Sc8Ni2Ir (C2/m) by r²SCAN => ρλ product along the least favorable axis 51.8 ×10⁻¹⁶ Ω m²
Cs4LaAc3Se8 (R-3m) by r2SCAN+rVV10 => La–Se nearest-neighbor distance 3.06 Å, Ac–Se nearest-neighbor distance 3.12 Å, Cs–Se nearest-neighbor distance 3.63 Å
PdCrTeO6 (P42nm) by r²SCAN => DOS at the Fermi level (SOC included) 0.15 per eV per atom
tristrontium dinitride (C2/m) by r²SCAN => energy above the convex hull 56 meV atom⁻¹, cohesive energy 3.62 eV/atom, volumetric mass density 4.54 g cm⁻³
Eu2RhSbO7 (Imma) by r²SCAN => electronic density of states at the Fermi level N(EF) 0.60 per eV per atom
Sr2RuO5 (Pnma) by r²SCAN => incompressibility 100 GPa
FeCo7 (Fm-3m) by r²SCAN => C11 263 GPa, C12 177 GPa, C44 151 GPa
MnFeSe4 (P2/m) by r2SCAN+rVV10 => N_3d(EF) of Mn in states/(eV·Mn atom) 0.21, N_3d(EF) of Fe in states/(eV·Fe atom) 0.58, N_4p(EF) of Se in states/(eV·Se atom) 0.25